Y2Co3Ni9P7 (P-6) by DFT-PBE → highest spin moment of any atom 0.140 μB
TiNb2TaO8 (Pm), biaxially strained by +3.6% in the (010) plane, cell otherwise fixed by DFT-PBE (remark: doubtful) → highest spin moment of any atom 0.000 μB, energy difference ΔE with respect to the unstrained lattice 31.80 meV atom⁻¹
TlCoTiO4 (Pnma) by PBE+U → highest spin moment of any atom 2.740 μB
Ni3Al2O6 (Pnnm) by PBE+U → highest spin moment of any atom 1.790 μB
LuVMn6O12 (C2/m) by PBE+U → highest spin moment of any atom 3.990 μB
CaRuO2Se (P4/mmm), at 15 GPa by LAK (remark: doubtful) → highest spin moment of any atom 0.693 μB
Gd2CuO4 (I4/mmm) by DFT (LDA) → highest spin moment of any atom 6.770 μB
RbSbCrO4 (R-3) by DFT (r2SCAN) → highest spin moment of any atom 2.870 μB